Calculated properties

| crystal | symmetry | case | functional | remark | result |
|---|---|---|---|---|---|
| Ru substituting for W at the coincidence interface of tetragonal WSi2(110) with N-terminated TiN(111) | - | one solute atom per 0.71 nm², matched at 4:9 surface cells, rotated by 0.2°, TiN strained by 1.2% and 0.4% | RPBE | the same calculation in r2SCAN missed its lab check; an idealized interface, with no sites tried inside the TiN; the fracture surfaces are metastable | change in ideal work of separation per segregant atom, Rice-Wang thermodynamic model, segregant on the WSi2 fracture surface (negative if embrittling) -0.31 eV |
| clean InAs(110) surface | - | etch step *InBr + Br2(g) → *InBr-Br + Br (on 1 As), where Br is shared with In (Br2 splitting its Br-Br bond; once the site has reacted with 1 Br2), A = 1.57 nm² per surface cell | r²SCAN+rVV10 | the saddle covers only a later part of the step | Bader charge of the reacting In at the TS 0.82 e; Bader charge of the reacting As at the TS -0.61 e |
| amorphous oxide of Ga and Zn in the atomic ratio 2:1 | - | O atom (bonded to 2 Ga and 1 Zn at 1.80 to 2.17 Å), defect-free, melt-quenched sample 5 | DFT (r2SCAN) | such values missed their lab check; a learned potential made the glass | oxygen-17 quadrupolar coupling C_Q 4.01 MHz; quadrupolar asymmetry parameter ηQ 0.42 |
| adsorbate-free Co(0001) | - | band of the Co-Mo stretch of Mo bonded to two Cl, four Co and O (mixed with the motion of the slab's own bonds; symmetric Co-O stretch of O bonded to two Co and Mo; one mode per cell) at the reacting site after the step MoO2Cl2 → MoOCl2* + O*, A_cell = 0.8 nm² | r²SCAN+rVV10 | the product may have lower forms; less sure, as it couples to atoms that were held | contrib. of named motion to band 43 % |
| am-In2O3 | - | In atom (bonded to 5 O; to 6 O without the defect; 2.77 Å from the defect) at interstitial H (charge -1; as a hydroxyl; nearest metals In at 2.6 Å, In at 2.7 Å, In at 2.7 Å, In at 2.8 Å and In at 2.9 Å) | DFT (r2SCAN) | such values missed their lab check, which had only other elements; a learned potential made the glass; it may ionize in a larger cell; metals trap two of the electrons, and in HSE06 such forms are almost never as stable as charge +1; includes a lasting rearrangement of the glass | C_Q(¹¹⁵In) -159 MHz; quadrupolar asymmetry parameter ηQ 0.88 |
| cleavage of the Si–N bond of the silicon nitride cluster model Si(NH2)2F-NHSiH3 by H3PO4 in aqueous solution | - | associative attack at 1 molar etchant, with 6 more water molecules included explicitly | LC-ωPBE-D3(BJ)/SMD//B3LYP-D4 | this method missed its lab check | reactant-complex free energy at 25 °C, referenced to the free reactants 10.2 kJ mol⁻¹; ΔG_TS1 relative to the sum of the isolated reactants (Si–O bond making, T = 25 °C) 10.8 kJ mol⁻¹; Gibbs free energy of the first intermediate (adduct) relative to the separated reactants at 25 °C -36.0 kJ mol⁻¹; Gibbs free energy change from the isolated reactants to the second transition state (hydrogen transfer) at 25 °C -29.4 kJ mol⁻¹; relative free energy at 25 °C of the adduct formed as the second intermediate, with the sum of the isolated reactants set to zero -62.4 kJ mol⁻¹; G_rel of the 3rd TS (Si-O bond-forming step, T = 25 °C, zero at separated reactants) -32.7 kJ mol⁻¹ |
| decomposition step of surface-bound cyclic CCH2CHCHCCH2CHCH to cyclic CCH2CHCHCCHCHCH plus adsorbed H on Rh(100) | - | - | harmonic transition-state theory on rev-vdW-DF2 | this method missed its lab check on barriers | log10 of the forward rate coefficient in s⁻¹ at 200 °C 8.7; log10 of the forward rate coefficient in s⁻¹ at 300 °C 9.5; log10 of the forward rate coefficient in s⁻¹ at 400 °C 10.0; log10 of the site-normalized backward rate constant in s⁻¹ at unit coverages, 300 °C 7.1 |
| reaction of the HF2⁻ anion with Ge(OH)3–OGe(OH)3 (model compound for GeO2) that cleaves the Ge–O linkage in water | - | associative attack at 1 molar etchant, with 6 more water molecules included explicitly | ωB97M-V/SMD//B3LYP-D4 | this method missed its lab check; the vibrations don't confirm a saddle | E_elec(TS3, Ge–O cleavage) − ΣE_elec(isolated reactants) -65.2 kJ mol⁻¹ |
| (111)-oriented CoSi2 with a bare surface ending in the atomic planes Si, Co, Si | - | C atom (bonded to H and 2 C, and to Si of the surface; one of 2 alike) of intact adsorbed CpH, adsorbed at a surface density of 0.91 × 10¹⁴ per cm² | RPBE ΔSCF on r²SCAN+rVV10 geometries | not checked against measurements | core-level C 1s binding-energy shift (relative to C bonded to H and 2 C in gaseous CpH, C-C 1.35 to 1.49 Å, after adding the adsorbate-free surface's work function) -1.09 eV |
| amorphous oxide of Ga and Zn in the atomic ratio 1:5 | - | O atom (bonded to 1 Ga and 3 Zn; 3.77 Å from the defect) at interstitial H (charge -1; as a hydroxyl; nearest metals Zn at 2.4 Å, Zn at 2.5 Å, Zn at 2.5 Å, Zn at 2.8 Å and Zn at 3.1 Å) | DFT (r2SCAN) | not checked against measurements; a learned potential made the glass; it may ionize in a larger cell; metals trap two of the electrons, and in HSE06 such forms are almost never as stable as charge +1; without the cell's charged background, about 0.2 eV higher per unit of positive charge; with the core hole its sign may differ | initial-state O 1s core-level shift (CLS) from the mean O binding energy in the defect-free film 0.22 eV; O 1s BE shift (initial state only, same atom, defective minus pristine) -0.05 eV |
| Zn_ad on free-standing ML 2H-MoS2 | - | - | r²SCAN+rVV10 + SOC | such values missed their lab check | (+1/0) thermodynamic transition level above the valence band edge 0.31 eV; (+1/0) thermodynamic transition level below the conduction band edge 1.42 eV; defect level ε(+1/0) with respect to the vacuum level -5.81 eV |
| gas-phase silylation Hf(N(CH3)2)3Cp + Si2H6 → Hf(N(CH3)2)2(SiH3)Cp + SiH3N(CH3)2 | - | - | ωB97X-D3(BJ) | - | length of the newly formed Hf–Si bond in the first product 2.72 Å; Mayer bond order of the new Hf-Si bond in the first product 0.91; q_Hf (Hirshfeld, product 1) 0.52 e; length of the new silicon–nitrogen bond in the second reaction product 1.72 Å; Si–N Mayer bond order in the second product (new bond) 1.11; Hirshfeld partial charge q(Si) in the second product 0.34 e |
| reduced-density amorphous InGaZnO4 (ρ = 5.53 g cm⁻³) | - | Ga atom (bonded to 4 O; 3.90 Å from the defect) at an O vacancy with one H 2.7 Å away (charge -1; as H on metal; the missing O was bonded to 2 In and 1 Zn; the metals nearest to the vacant site are Zn at 1.7 Å, In at 1.7 Å, In at 2.3 Å, Zn at 3.2 Å and In at 3.3 Å) | LAK on r²SCAN geometries | such values missed their lab check; a learned potential made the glass; metals trap two of the electrons, and in HSE06 such forms are almost never as stable as charge +1 | C_Q (e²qQ/h) of ⁷¹Ga -14.4 MHz |
| amorphous multicomponent oxide with In, Ga and Zn cations in a mole ratio of 1:3:2 | - | O atom (bonded to 1 In and 2 Ga at 1.85 to 2.15 Å), defect-free, melt-quenched sample 6 | DFT (r2SCAN) | such values missed their lab check; a learned potential made the glass | oxygen-17 quadrupolar coupling C_Q 4.90 MHz; quadrupolar asymmetry parameter ηQ 0.69 |
| single Zn adatom at a close-packed step on vicinal Cu(100) | - | - | r²SCAN+rVV10 | - | relative energy of the lower-edge step site (terrace = 0) -0.391 eV |
| rearranged form of amorphous SiO2 with OH, then modified (added HF: 2.8 per nm²) | - | recoil ejection of SiF2 from the surface, kick along the outward normal to the group SiF2 as a whole, which has 2 Si-O bonds to the surface and whose Si lies 3.09 Å below the highest atom, 1.45 nm² cell at 0 K | DFT (r2SCAN) | not checked against measurements; a learned potential made the glass | neutral SiF2 removal energy at frozen geometry 10.39 eV |
| osmium monosilicide (OsSi) | Pm-3m | isolated 0.62 nm thick (110) slab, 3 atomic layers thick, [1-10] transport direction, T = 300 K | RPBE on rescaled r²SCAN geometries | not checked against measurements | ballistic conductance per unit width at E − EF = -0.2 eV 6.82 G₀/nm; ballistic conductance per unit width at E − EF = -0.1 eV 6.73 G₀/nm; ballistic conductance per unit width at E − EF = +0.1 eV 6.23 G₀/nm; ballistic conductance per unit width at E − EF = +0.2 eV 6.07 G₀/nm |
| gas-phase reaction of Al(CH3)2Cl with CH3C(O)OH to form Al(CH3C(O)O)(CH3)Cl by proton transfer and CH4 elimination | - | - | CCSD(T)//ωB97X-D3(BJ) | - | enthalpy of reaction at 298 K -217.9 kJ mol⁻¹ |
| reaction Cu(CH3C(O)CHC(CH2)O)(acac)* → Cu(acac)* + CH3C(O)CHC(CH2)O* on Al/Cu-terminated η2-CuAl(001) (axes b < c < a) | - | acac: acetylacetonate | RPBE//rev-vdW-DF2 | - | activation barrier relative to the adsorbed reactant 0.89 eV |
| 4H-carborundum | P63mc | Sc_Si-F_i associate, 4H polytype, charge +1, spin 1/2, on the quasi-cubic site of Si, about Cs symmetry, nucleus: C with 3 Si at 1.86 to 1.88 Å and 1 Sc at 2.17 Å, with the most spin | r²SCAN on HSE06 geometries | in a test radical the isotropic part was over 25% off the all-electron value | carbon-13 contact hyperfine coupling 103 MHz; dipolar ¹³C hyperfine coupling constant T (A∥ = a_iso + 2T) 55.2 MHz |
| a regular Si-O bond near the interface of SiO2 on 4H-SiC(11-20) | - | 0.2 Å into the 4H-SiC from interface 1, total charge 0, reaction: Si-O + H2O → Si-OH + H-O | r²SCAN + transition-state theory with a kT/h prefactor | one path at one site in one model; may include a change elsewhere in the stack; not checked against measurements | base-10 logarithm of the zero-point-corrected forward rate in s⁻¹ at 125 °C -30.9; base-10 logarithm of the zero-point-corrected forward rate in s⁻¹ at 400 °C -12.8 |
| gold (Au) | Fm-3m | Cd_Au | DFT (r2SCAN) | - | Bader charge on Cd 0.72 e; Cd site moment, m(Cd) 0 Bohr magnetons; minimum Cd-Au distance 2.92 Å |
| dysprosium(III) oxide (Dy2O3) | Ia-3 | Mg_Dy, 8a site, 6-fold coordinated by O, average neighbour distance 2.28 Å, with elemental reservoirs | hybrid DFT (HSE06) | the guest's 4f shell is frozen; not checked against measurements | defect formation energy ΔHD,q (q = +3, EF = EV) 3.55 eV |
| (100)-oriented t-Hf0.5Zr0.5O2 (P42/nmc) between two rhodium (110) electrodes shorted together | - | 8 cation planes thick, ordered alloy, clamped to the polar phase's lattice, pseudocubic indices, fourfold axis in the plane along the polar phase's long axis, fcc Rh strained to fit the film, abrupt single-domain model, at the narrower of its two interfaces | r²SCAN+rVV10 | not checked against measurements; the film didn't stay uniform, so its phase and any polarization are only the starting ones; the film reconstructed here | distance between the film's outermost cation plane and the first electrode plane 2.69 Å; rumpling of the electrode's first atomic plane 0.32 Å; areal Bader charge density of the nearer half of the electrode 0.06 e/nm²; average Bader charge per O atom in the film's outermost O layer -1.21 e; furthest extent of the film's oxygen beyond its last cation layer towards the electrode 1.07 Å |
| amorphous oxide of In and Ga in the atomic ratio 1:5 | - | O atom (neighbours Ga at 1.89 Å (which has 4 O), Ga at 1.92 Å (4 O), In at 2.25 Å (5 O), In at 2.53 Å (5 O); 2.51 Å from the defect) at an O vacancy (charge +2; the missing O was bonded to 1 In and 3 Ga; nearest metals In at 2.0 Å, Ga at 2.2 Å, Ga at 2.4 Å, Ga at 2.8 Å and Ga at 3.3 Å), broadening width 1 eV, energies corrected to reproduce the experimental peak in ZnO | r²SCAN with a full core hole | not checked against measurements; a learned potential made the glass; includes a lasting rearrangement of the glass | X-ray absorption cross-section σ at O K-edge peak 1 of 3 1.29 Mb; O K-edge XANES peak height (absolute cross section, 2nd of 3 peaks) 0.77 Mb; oxygen K-edge X-ray absorption cross section at peak 3 of 3 0.70 Mb |
| In-doped 4H-SiC (P6₃mc, 3.0×10²¹ cm⁻³, 6.25% of Si sites substituted) | - | periodically repeated neutral dopants, h site coordinated by 4 C, r2SCAN lattice constants of the pristine host, site symmetry 3m, no SOC | HSE06 on r²SCAN geometries | not checked against measurements; another form is close in energy, and other methods may prefer it; unreliable, as the coarse k-mesh may polarize the carriers falsely; its carriers are neither clearly free nor bound | energy of the minority-spin conduction band edge relative to the majority-spin edge 0.031 eV |
| amorphous oxide of In and Zn in the atomic ratio 5:1 | - | O atom (bonded to 4 In; 3.47 Å from the defect) at an O vacancy holding one H (charge +1; as H on metal; the missing O was bonded to 2 In and 1 Zn; nearest metals Zn at 1.9 Å, In at 2.2 Å, In at 2.5 Å, Zn at 3.2 Å and In at 3.2 Å) | DFT (r2SCAN) | such values missed their lab check; a learned potential made the glass | oxygen-17 quadrupolar coupling C_Q 3.54 MHz; quadrupolar asymmetry parameter ηQ 0.28 |
| LiRh3 | Imm2 | (010) single crystal, transport along [100], fully diffuse surface scattering (p = 0) | r²SCAN + a Boltzmann size-effect model | not checked against measurements; its bulk resistivity comes from a calculation that missed its lab check | film resistivity ρ at t = 5 nm, T = 295 K 9.58 μΩ cm; film resistivity ρ at t = 10 nm, T = 295 K 8.52 μΩ cm; film resistivity ρ at t = 20 nm, T = 295 K 7.96 μΩ cm |
| amorphous In-Ga oxide (In:Ga = 1:2) | - | O atom (bonded to 2 In and 2 Ga; 3.35 Å from the defect) at an O vacancy (charge +2; the missing O was bonded to 1 In and 2 Ga; nearest metals Ga at 2.1 Å, In at 2.1 Å, Ga at 2.2 Å, Ga at 2.6 Å and Ga at 3.4 Å) | LAK on r²SCAN geometries | such values missed their lab check; a learned potential made the glass | oxygen-17 quadrupolar coupling C_Q -3.60 MHz |
| amorphous oxide of In and Zn in the atomic ratio 1:3 | - | O atom (bonded to 3 Zn; to 1 In and 3 Zn without the defect; 2.14 Å from the defect) at interstitial H (charge -1; as a hydroxyl; nearest metals In at 2.6 Å, Zn at 2.7 Å, In at 2.7 Å, Zn at 2.9 Å and Zn at 2.9 Å) | DFT (r2SCAN) | such values missed their lab check; a learned potential made the glass; it may ionize in a larger cell; metals trap two of the electrons, and in HSE06 such forms are almost never as stable as charge +1; includes a lasting rearrangement of the glass; the sign means little, as η is near 1 | oxygen-17 quadrupolar coupling C_Q -3.09 MHz; quadrupolar asymmetry parameter ηQ 0.91 |
| gas-phase dissociation Pd(NH2)(hfac) → Pd(hfac) + NH2 | - | hfac: hexafluoroacetylacetonato | B2GP-PLYP-D3(BJ)//ωB97X-D3(BJ) | not checked against measurements | bond dissociation energy at 0 K 2.09 eV |
| SiH3CH3 adsorbed on Si-terminated tetragonal MoSi2(112) precovered with 6.5 Br per nm² | - | 1.24 nm² cell | optB88-vdW//rev-vdW-DF2 | the same calculation in rev-vdW-DF2 missed its lab check on clean surfaces; the surface itself rearranges; the layer has a lower arrangement that the search missed | adsorption energy (negative values indicate binding) -0.40 eV; change in adsorbate binding energy from the clean surface (positive = weakened, negative = strengthened) -0.02 eV |